Computed values

r2SCAN on r2SCAN+rVV10 geometries gives a surface O atom (bonded to Hf, and to Zr of the adsorbate; accepting an H bond from O; level with the adsorbate-free surface's top heavy atom) beside the adsorbed product of the step O-Zr(NMe2)3* + H2O → O-Zr(NMe2)2(OH)* + HNMe2 (earlier: Zr(NMe2)4 binds at O-H and loses NMe2 as HNMe2) on hydroxylated monoclinic HfO2(-111), with 2.3 terminal OH and 2.3 bridging OH per nm² (coverage 0.76 per nm²) (remark: the product may have lower forms) a ground-state partial charge on O from Bader analysis of -1.25 e and a net Bader charge of the core-ionized oxygen atom, core-hole charge included of -0.76 e. r²SCAN gives the Mg-N pair (Mg_Sc–N_O) in cubic scandia (charge 0, on the Sc site with 6 O at 2.08 to 2.16 Å) an O Bader charge (mean of 2 atoms, 2.2 Å from defect centre) of -1.42 e, a Bader charge on a single O atom at 2.3 Å from the defect centre of -1.43 e, a Bader charge on a single Sc atom at 2.3 Å from the defect centre of 1.98 e, a Bader charge on a single Sc atom at 2.4 Å from the defect centre of 2.05 e, a Bader charge on a single Sc atom at 2.5 Å from the defect centre of 2.05 e and a Bader charge on a single O atom at 3.0 Å from the defect centre, the lower of 2 distinct values there of -1.41 e. r²SCAN gives interstitial O (O_i) diffusion in titanium monocarbide (TiC) (space group Fm-3m) (at rest O takes a site of C and pushes that atom out, at the highest saddle for diffusion in three dimensions, O next to 4 C and 4 Ti) a Bader charge on O of -1.08 e and an O Bader volume of 7.3 Å^3. r²SCAN predicts that interstitial Ir in alpha-quartz SiO2 (space group P3221) (charge +3) has a Bader charge on a single O atom at 3.7 Å from the defect centre of -1.61 e. r2SCAN on r2SCAN+rVV10 geometries predicts that an O atom (bonded to C; O-C 1.15 Å; one of 2 alike) of intact adsorbed Mo(CO)6 on pristine C54 TiSi2(001) (coverage 0.64 per nm²) (remark: the thin slab distorts; the surface is metastable, as it has a lower form; at best metastable, as a reacted form is lower) has a ground-state partial charge on O from Bader analysis of -1.15 e. r2SCAN on r2SCAN+rVV10 geometries predicts that an O atom (bonded to C, and to Pt of the surface; accepting an H bond from O) of intact adsorbed acetylacetone (enol) on bare Pt(111) (coverage 0.94 per nm²) has a ground-state partial charge on O from Bader analysis of -1.05 e, a net Bader charge of the core-ionized oxygen atom, core-hole charge included of -0.70 e and an adsorbate Bader electron gain in the core-hole state (overstates charge transfer) of 0.73. r²SCAN gives Zn incorporated on the Cu sublattice in copper(I) oxide (Cu2O) (space group Pn-3m) (charge -1, atom: O with 3 Cu at 1.83 to 1.88 Å and 1 Zn at 1.98 Å, 2.0 Å from the defect) a ground-state q_Bader(O) of -1.13 e and a Bader charge difference Δq of O (defective minus pristine crystal) of -0.03 e. r2SCAN on r2SCAN+rVV10 geometries predicts that an O atom (in CHO2; bonded to C, and to 2 Y of the surface) of reacted HCOOH (split into CHO2 (on Y) and H (on O)) on bare bixbyite Y2O3(111) (coverage 0.52 per nm²) (remark: other products may be lower) has a ground-state partial charge on O from Bader analysis of -1.33 e, a net Bader charge of the core-ionized oxygen atom, core-hole charge included of -0.75 e and an adsorbate Bader electron gain in the core-hole state (overstates charge transfer) of 0.16.